Calculated properties

## V2O5 (space group Pnma)
r²SCAN and r²SCAN+rVV10 results
electronic permittivity: 3.96
ionic permittivity: 3.37
refractive index: 1.99
birefringence: 0.329
reflectance below the gap: 0.110
electronic polarisability: 11.9 Å³ per formula unit
experiment: V2O5 (Pmmn): electronic permittivity 4, refractive index 2.42